First-principles data

Cu(acac)2 adsorbed on Al-terminated θ-CuAl2(001) precovered with 2.7 C2H5 per nm², 1.83 nm² cell, acac: acetylacetonate; rev-vdW-DF2 (remark: the surface itself rearranges; it may split as it lands); largest Cu-O bond length inside the adsorbate: 2.23 Å